Calculated properties

With rVV10, we obtain for As2Sb2Se3Te3 in P2/m, no. 10 (remark: without LO-TO splitting) a highest-frequency Γ mode without LO–TO splitting of 191 1/cm.

With MACE-MPA-0 (machine-learned potential), we obtain for the zirconium tungsten molybdenum silicide ZrW2MoSi4 in C2/m, no. 12 (remark: doubtful: it relaxed to a cell whose proportions differ from the given one's by over 8%; without LO-TO splitting) a highest-frequency Γ mode without LO–TO splitting of 410 1/cm.